DFT results

According to PBEsol, GdY3Sc4O12 in Pm has a compression modulus of 176 GPa.

At the PET-OMat-S (machine-learned potential) level, TlSe-type InGaSe2 in I4/mcm shows a formation energy from the elements of -0.50 eV/atom.

According to r²SCAN, a neutral S-on-Sn antisite in CaAg2SnS4 in I-42m (32-atom cell) has an average outward displacement of the defect's nearest neighbors of -0.082 Å and a maximum displacement of a host atom from its unrelaxed position of 0.534 Å.

According to r²SCAN, a neutral Te vacancy defect in a sheet of ZrTe (zirconium monotelluride) (36-atom supercell) has a thickness d from the bottommost to the topmost atom of 4.361 Å, an average outward displacement of the defect's nearest neighbors of -0.023 Å and a maximum displacement of a host atom from its unrelaxed position of 0.103 Å.